DFT results

AM05 run on BaScCuSe₃(010) (#11), film thickness 4.0 Å (remark: doubtful: it includes the strain energy of another functional's geometry) finished: surface energy = 0.5 J m-2
MACE-MPA-0 (machine-learned potential) run on TaRuO4 (I41md), (110) surface, 9.6 Å film finished: surface energy = 1.1 J m-2
mBEEF run on RbK₂NbO₄(100) (#121), film thickness 14.8 Å (remark: doubtful: it includes the strain energy of another functional's geometry) finished: surface energy = 0.5 J m-2
r²SCAN run on MgHgS₂(010) (#26), film thickness 14.0 Å finished: surface energy = 0.3 J m-2
SevenNet-l3i5 (machine-learned potential) run on Fe₃Co(100) (#129), film thickness 4.2 Å finished: surface energy = 2.6 J m-2
r²SCAN run on Mn3Pt (Pm-3m), (111) surface, 8.3 Å film (remark: doubtful: it includes the strain energy of another functional's geometry) finished: surface energy = 2.1 J m-2
r²SCAN run on Hf₂TaNi(110) (#123), film thickness 8.8 Å finished: surface energy = 2.0 J m-2
r²SCAN+SOC run on LaPt₂Ge(001) (#62), film thickness 8.8 Å (remark: doubtful: it includes the strain energy of another functional's geometry) finished: surface energy = 1.2 J m-2
mBEEF run on Mg₂Au₃Ag₃(100) (#71), film thickness 9.6 Å (remark: doubtful: it includes the strain energy of another functional's geometry) finished: surface energy = 0.7 J m-2
HSE06 run on InGa4As5 (Cm), (010) surface, 8.1 Å film finished: surface energy = 0.6 J m-2
rev-vdW-DF2 run on Mg₂ZnSSe₂(100) (#36), film thickness 12.3 Å (remark: doubtful: it includes the strain energy of another functional's geometry) finished: surface energy = 0.6 J m-2
LDA run on Zn₂InAl₂(100) (#139), film thickness 9.9 Å (remark: doubtful: it includes the strain energy of another functional's geometry) finished: surface energy = 1.0 J m-2
PBEsol run on In₄GaPSb₄(010) (#8), film thickness 8.9 Å finished: surface energy = 0.5 J m-2
LDA run on hexagonal triberyllium dinitride(101̄0), film thickness 7.4 Å (remark: doubtful: it includes the strain energy of another functional's geometry) finished: surface energy = 2.3 J m-2
PBEsol run on CaPdMnGe₂(100) (#119), film thickness 4.1 Å finished: surface energy = 1.3 J m-2
WC run on SrMg₂PtIn(100) (#107), film thickness 13.1 Å (remark: doubtful: it includes the strain energy of another functional's geometry) finished: surface energy = 0.8 J m-2
r²SCAN+D3(BJ)-ATM run on Rh3Pt (I4/mmm), (100) surface, 3.8 Å film finished: surface energy = 2.8 J m-2
r²SCAN+SOC run on RbKCd₂As₂(112̄0) (#164), film thickness 6.8 Å (remark: doubtful: it includes the strain energy of another functional's geometry) finished: surface energy = 0.5 J m-2
PET-OMat-S (machine-learned potential) run on Hf₃PdNi₂Al₃(101̄0) (#189), film thickness 12.0 Å finished: surface energy = 2.0 J m-2
SCAN+rVV10 run on Y₃Al(111) (#221), film thickness 8.2 Å (remark: doubtful: it includes the strain energy of another functional's geometry) finished: surface energy = 1.2 J m-2
r²SCAN+SOC run on WCuAl (P3112), (0001) surface, 10.6 Å film finished: surface energy = 1.8 J m-2
HSE06 run on LaPd₄Ge₂(001) (#136), film thickness 3.9 Å (remark: doubtful: it includes the strain energy of another functional's geometry) finished: surface energy = 1.3 J m-2
r²SCAN+SOC run on Ti₂Pt₂InBi(110) (#122), film thickness 4.4 Å (remark: doubtful: it includes the strain energy of another functional's geometry) finished: surface energy = 1.4 J m-2
PBEsol run on aluminium monoxycarbide (Al₂CO) (#122), (110) slab, film thickness 7.8 Å finished: surface energy = 2.0 J m-2